{"compound": "wurtz-stannite MgCu2SiS4", "system": "-3.6% equibiaxial strain in (010), other strain components zero", "method": "r²SCAN", "remark": "without LO-TO splitting", "highest-frequency Γ mode without LO–TO splitting [1/cm]": 558}
{"compound": "V2Ir3Si", "space_group": "P4/mmm", "method": "DFT-LDA", "remark": "doubtful: it includes the strain energy of another functional's geometry", "formation energy per atom [eV/atom]": -0.5}